Simulation summary

| compound | system | theory | remark | result |
|---|---|---|---|---|
| β-Si3N4(0001) with 6.0 NH2 and 6.0 NH per nm² | band of the wag of CH2 bonded to C and Si (mixed with the bend of NH bonded to two Si; one mode per cell) at the reacting site after the step N-H* + Si(nPr)(OMe)3 → N-Si(nPr)(OMe)2* + MeOH, 1.5 nm² cell | GGA-PBEsol | not checked against measurements; the product may have lower forms; rough, from few k-points | I<sub>IR</sub> per cell (in-plane, x + y) 62 km/mol |
| a-SiO<sub>2</sub> with 4.1 surface OH sites per nm² | band of the C-C stretch of CH bonded to two C and Ru (the higher in wavenumber of 2 such; 2 modes per cell) at the reacting site before the step O-H* + O-Ru(C5H5)* → (O)2Ru* + CpH (earlier: RuCp2 binds at O-H and loses Cp as CpH), cell area 1.5 nm² | GGA-PBEsol | not checked against measurements; one small patch, and a learned potential made the glass | IR intensity per cell from the dynamic dipole normal to the surface 0.6 km/mol |
| H-passivated Ge(100)-2×1 surface made up of H–Ge–Ge–H dimers | band of the C-C stretch of CH3 bonded to C (mixed with the rock of CH3 bonded to C; N-C stretch of CH2 bonded to C and N; the lower in wavenumber of 2 such; 3 modes per cell) at the reacting site after the step Ge-H* + Hf(NEtMe)4 → Ge-Hf(NEtMe)3* + HNEtMe, cell area 1.3 nm² | r2SCAN+rVV10 | not checked against measurements; the product may have lower forms | IR intensity per cell from the dynamic dipole normal to the surface 9.1 km/mol |
| Ru(0001) (clean) | band of the rock of CH3 bonded to In (the lower in wavenumber of 2 such; 3 modes per cell) at the reacting site after the step InMe3 → InMe2* + Me*, cell area 1.0 nm² | r2SCAN+rVV10 | not checked against measurements; the product may have lower forms | IR intensity per cell from the dynamic dipole normal to the surface 0.2 km/mol |
| (2×1) Si(001) with H termination everywhere else | band of the bend of SiH bonded to three Si (2 modes per cell) beside the reacting site before the step H2O(g) → OH* + H* (at the two atoms of one dimer (bare Si and bare Ge)), cell area 2.4 nm² | GGA-PBEsol | not checked against measurements; rough, from few k-points | I<sub>IR</sub> per cell (in-plane, x + y) 560 km/mol |
| (0001)-oriented α-Al<sub>2</sub>O<sub>3</sub> with a hydroxylated surface (15.3 bridging OH sites/nm²) | band of the O-H stretch of weakly hydrogen-bonded OH bonded to two Al and Mo (one mode per cell) at the reacting site before the step O-H* + (O)2MoF4* → (O)3MoF3* + HF (earlier: MoF6 binds at O-H and loses F as HF, then the grafted group loses F as HF to another O-H), cell area 1.4 nm² | r2SCAN+rVV10 | not checked against measurements | IR intensity per cell from the dynamic dipole normal to the surface 1.7 km/mol |
| GaAs(110), with one OH on each top Ga and one H on each top As | band of the Ga-O stretch of OH bonded to Ga (4 modes per cell) at the reacting site after the step O-H* + MoO2Cl2 → O-MoO2Cl* + HCl, 1.4 nm² cell | r2SCAN+rVV10 | not checked against measurements; the product may have lower forms | IR intensity per cell from the dynamic dipole normal to the surface 40 km/mol |
| a-InGaZnO<sub>4</sub> with 6.9 surface OH sites per nm² | band of the Hf-O stretch of OH bonded to Hf and In (mixed with the In-O stretch of OH bonded to Hf and In; one mode per cell) at the reacting site after the step O-HfCl3* + H2O → O-HfCl2(OH)* + HCl (earlier: HfCl4 binds at O-H and loses Cl as HCl), cell area 1.2 nm² | GGA-PBEsol | not checked against measurements; one small patch, and a learned potential made the glass; other bonds also changed, which the equation doesn't show; the product may have lower forms; less sure, as it couples to atoms that were held; rough, from few k-points | I<sub>IR</sub> per cell (in-plane, x + y) 120 km/mol |
| hydroxylated (-111) surface of monoclinic HfO<sub>2</sub> with 2.3 terminal OH/nm² and 2.3 bridging OH/nm² | band of the O-H stretch of hydrogen-bonded OH bonded to two Hf (2 modes per cell) at the reacting site before the step O-H* + Si2Cl6 → O-Si(SiCl3)Cl2* + HCl (SiCl3 = trichlorosilyl), cell area 1.3 nm² | GGA-PBEsol | not checked against measurements | IR intensity per cell from the dynamic dipole normal to the surface 93 km/mol |
| bare Ni(111) | band of the symmetric Mo-O stretch of O bonded to Mo and Ni (one mode per cell) at the reacting site after the step MoO2Cl2 → MoO2Cl* + Cl*, 0.8 nm² cell | r2SCAN+rVV10 | not checked against measurements; the product may have lower forms | IR intensity per cell from the dynamic dipole normal to the surface 2.1 km/mol |
| bare Rh(111) | band of the in-plane vibration of H bonded to three Rh (the lower in wavenumber of 2 such; one mode per cell) at the reacting site before the step SiH3* → SiH2* + H* (earlier: SiH4 dissociates at its bond to H), 1.0 nm² cell | GGA-PBEsol | not checked against measurements; two H had left the Si atom beforehand, which the equation doesn't show | IR intensity per cell from the dynamic dipole normal to the surface 0.0 km/mol |
| bare Mo(110) | band of the bend of CH bonded to two C and two Mo (mixed with the C-C stretch of C bonded to three C and Mo; one mode per cell) at the reacting site after the step Pt(MeCp)Me3 → Pt(MeCp)Me2* + Me*, 1.1 nm² cell | GGA-PBEsol | not checked against measurements; other bonds also changed, which the equation doesn't show; the product may have lower forms | IR intensity per cell from the dynamic dipole normal to the surface 1.0 km/mol |